DFT results

- TaTlF6 (#148), cadmium at the thallium position, 1 of 4 replaced: GGA-PBEsol lattice constant a 6.052 Å, lattice constant c 16.46 Å, mean distance from the doped site to its 6 nearest neighbours 2.600 Å, change in volume per atom -4.677 %
- Pd2Sn4Sb (R-3m): GGA-PBEsol volume 23.7 Å³ per atom
- CuAgF3 (#62), (001) surface plane, 5.5-Å-thick slab: AM05 (remark: doubtful) largest spin moment on one atom 0.000 μB
- 1T-hafnium disulfide, rhenium at the hafnium position, 1 of 9 replaced: GGA-PBEsol net spin moment of the cell 3 μB, largest spin moment on one atom 2.120 μB
- Sn3Ta2SSe9 (#156), neutral tantalum vacancy (site 1 of 2), 45 atoms/cell: TASK density of states within about 0.4 eV of the Fermi level 0.246 states/eV per atom
- ScSCl (#59), two-dimensional structure, 2 layers thick: r2SCAN+D3(BJ) cleavage energy 0.26 J/m²
- Ag2Cu (P3m1), Pt substituting for Ag (site 6 of 6), 1 in 24: DFT-LDA density of states within about 0.4 eV of the Fermi level 0.280 states/eV per atom
- ordered Hf0.2Ti0.8SeTe (#156), neutral selenium vacancy (site 1 of 5), 45 atoms/cell: r2SCAN+D3(BJ) mean outward shift of the defect site's first shell of neighbours 0.370 Å, largest shift of a host atom 0.379 Å
- Mg3YCu3 (P63/m), (0001) surface, 10.9 Å film: SOGGA work function 3.72 eV
- ordered FeGa0.5Al0.5 (#225), neutral iron vacancy, 32-atom supercell, referenced to the pure elements: GGA-PBEsol formation energy 0.42 eV
- RuSeTe (#14), (100) surface plane, 12.3-Å-thick slab: r2SCAN meta-GGA ionization energy 4.75 eV
- PtKO6I (#149), (11-20) surface plane, 5.2-Å-thick slab: GGA-PBEsol electron affinity 4.94 eV
- L12 Ni3Pt, silver at the nickel position, 1 of 24 replaced: r2SCAN meta-GGA density of states within about 0.4 eV of the Fermi level 1.107 states/eV per atom, spin polarisation near the Fermi level -71.28 %, net spin moment of the cell 21.87 μB, largest spin moment on one atom 0.927 μB
- Sc2GaAlN4 (Pm), neutral Sc-on-Al antisite, 32-atom cell, from the pure elements: r2SCAN+D3(BJ) formation energy -0.43 eV
- ScYLa2 (#8), neutral yttrium vacancy, 36 atoms/cell: r2SCAN meta-GGA density of states within about 0.4 eV of the Fermi level 1.362 states/eV per atom
- Zn3S2Te (#186), (10-10) surface plane, 3.4-Å-thick slab: HSE06 hybrid DFT electron affinity 3.31 eV
- ZnNb4C2P (#187): HSE06 hybrid DFT density of states within about 0.4 eV of the Fermi level 0.253 states/eV per atom
- CdZn3RhY (#160): SOGGA shear modulus (Hill average) 60.64 GPa, Young's modulus (Hill average) 154.2 GPa, highest zone-centre vibration of the computed cell 304.6 cm⁻¹, energy of mixing from YRhZn4 and YRhCd4 in the F-43m structure 32.34 meV/atom, Poisson's ratio (Hill average) 0.271, longitudinal speed of sound in a polycrystal 4.751 km/s
- NpLi3NaO5 (#8): HISS (remark: doubtful) electron effective mass 3.94 electron masses
- Bi2Gd2S3O3 (#8): HSE06 hybrid DFT largest spin moment on one atom 6.846 μB
- Fe5B2Si (#140), cobalt at the iron position (3-fold site), 1 of 20 replaced: PET-OMat-S (machine-learned potential) substitution energy 0.07 eV
- copper zinc germanium sulfide (#42): MACE-MPA-0 (machine-learned potential) volume 19.1 Å³ per atom
- Fe5TaTi4 (#123), (110) surface plane, 6.2-Å-thick slab: r2SCAN meta-GGA (remark: doubtful) surface energy 2.41 J/m²
- ZrAgScSe4 (#74), neutral zirconium vacancy, 28-atom supercell, referenced to the pure elements: HSE06 hybrid DFT (remark: doubtful: it includes the strain energy of another functional's geometry) formation energy 8.60 eV